Calculated properties

When CuHgO2 (copper mercury oxide) in No. 12 is calculated with r²SCAN+U, the bulk modulus is 63 GPa. We ran r2SCAN meta-GGA on VMo2N4 in Pnnm and found that its formation energy is -0.77 eV/atom. When Cu2MoO5 (copper molybdenum oxide) in No. 88 is calculated with r²SCAN+U, the largest altermagnetic splitting is 0.48 eV, the mean altermagnetic splitting is 0.133 eV and the lead of the best altermagnetic order over the best other is 2.7 meV per magnetic atom. We ran r²SCAN+rVV10 on SrNb2O5 (strontium niobium oxide) in No. 4 and found that its volume is 13.3 Å³/atom. When Fe2SnGe (iron tin germanide) in No. 18 is calculated with r2SCAN meta-GGA, the density is 6.79 g/cm³, the energy above competing phases is 117 meV/atom, the cohesive energy is 4.05 eV/atom and the states at Fermi level is 0.36 per eV per atom. We ran PBEsol+DMFT at 600 K with J = 0.45 eV and a fixed double counting on CoPd3Se (cobalt palladium selenide) in No. 4 (j: 0.45, double counting: fixed, bands: pbesol, kelvin: 600) and found that its magnetic ions' share of the states at the poorer edge of the gap by DMFT, taken as 0 if there is no gap or a wide band sets it is 0.00 %. We ran r2SCAN meta-GGA on intermetallic HfMnSn2 in No. 65 and found that its largest atomic moment is 3.67 μB, its magnetisation is 0.00 T, its size of the spin polarisation at Fermi level is 0.00 % and its lead of parallel spins over the best other order is -33 meV per magnetic atom. When TcNiSi2 (technetium nickel silicide) in No. 123 is calculated with r2SCAN meta-GGA, the volume is 12.0 Å³/atom. We ran r2SCAN meta-GGA on NiGe3 in P-3m1 and found that its magnetic moment is 0.00 μB/atom. When a (331) slab of intermetallic NbV2Ga in No. 225 is calculated with r2SCAN meta-GGA, the surface energy is 2.57 J/m2. We ran r2SCAN meta-GGA on AlGe2N3 in No. 29 and found that its formation energy is -0.54 eV/atom. We ran r²SCAN+rVV10 on CoNb8Si2Te8 in No. 5 (remark: the magnetic order is undecided) and found that its magnetic moment is 0.09 μB/atom. When SrC2 in R-3m is calculated with r2SCAN meta-GGA, the magnetic moment is 0.00 μB/atom. We ran r2SCAN meta-GGA on a (0001) slab of AlGaHf2Mn6Nb2 in No. 164 and found that its surface energy is 2.33 J/m2. When As5F12In3 in No. 9 (start: HSE06) is calculated with GW (G0W0@HSE06), the calculated band gap is 4.20 eV. When orthorhombic Bi2Se3 is calculated with r²SCAN+rVV10, the shear modulus is 14 GPa and the Young's modulus is 37 GPa. In experiments on Bi2Se3 (R-3m), the Young's modulus is 70 GPa (360 nm film on c-plane sapphire, nanoindentation). We ran r2SCAN meta-GGA on Al2C in P-3m1 and found that its volume is 13.1 Å³/atom. We ran r2SCAN meta-GGA on the (20-21) surface of V9TlSn2 in P-3c1 and found that its surface energy is 1.94 J/m2. We ran r2SCAN meta-GGA on the (100) surface of Sm5Fe2Ga in I4/mcm and found that its surface energy is 1.00 J/m2. When a (103) slab of ThCr2Si2 (thorium chromium silicide) in No. 139 is calculated with r2SCAN meta-GGA, the surface energy is 1.59 J/m2. We ran r²SCAN+rVV10 on Pd5Te3 in Cmcm and found that its formation energy is -0.27 eV/atom. We ran r²SCANh on KNaNdTaO5 in P4/nmm and found that its density is 5.74 g/cm³ and its energy above competing phases is -21 meV/atom. When Ni2In-type GaMnPt is calculated with r2SCAN meta-GGA, the bulk modulus is 150 GPa. We ran r²SCAN+rVV10 on Bi2InTe3 (bismuth indium telluride) in No. 164 and found that its volume is 35.3 Å³/atom. We ran r²SCAN+U+rVV10 on BiNi2AlO6 in C2 and found that its magnetic moment is 0.00 μB/atom. We ran r2SCAN meta-GGA on MnFeB (manganese iron boride) in No. 12 and found that its shear modulus is 135 GPa and its Young's modulus is 325 GPa. When intermetallic Fe3Ni2Cu3 in No. 99 is calculated with r2SCAN meta-GGA, the shear modulus is 68 GPa and the Young's modulus is 181 GPa. When GePb2SnTe4 in No. 74 is calculated with HSE06 hybrid DFT, the calculated least direct gap is 0.36 eV. We ran r2SCAN meta-GGA on a (100) slab of alpha-AsRh2 and found that its surface energy is 1.77 J/m2. When a (001) slab of Ag2N2SeTeTh2 in No. 129 is calculated with r2SCAN meta-GGA, the surface energy is 0.62 J/m2. We ran r2SCAN meta-GGA on HfTiN2 in R-3m and found that its magnetic moment is 0.00 μB/atom. When GdTaN2 (gadolinium tantalum nitride) in No. 194 is calculated with r2SCAN meta-GGA, the density is 12.34 g/cm³, the energy above competing phases is 30 meV/atom, the cohesive energy is 6.91 eV/atom and the states at Fermi level is 0.03 per eV per atom.